Calculations on an O vacancy near the interface of monoclinic ZrO2(001) on amorphous SiO2 (interface 2, 5.9 Å deep in monoclinic ZrO2, 3 bonds to Zr) with TASK (remark: one site in one model; the same calculation in HSE06 missed its lab check) yield a thermodynamic transition level ε(+2/+1) referenced to the valence band maximum of monoclinic ZrO2 of 3.44 eV, a thermodynamic transition level ε(+1/0) referenced to the valence band maximum of monoclinic ZrO2 of 3.86 eV, a thermodynamic transition level ε(0/-1) referenced to the valence band maximum of monoclinic ZrO2 of 4.71 eV and a thermodynamic transition level ε(-1/-2) referenced to the valence band maximum of monoclinic ZrO2 of 4.87 eV.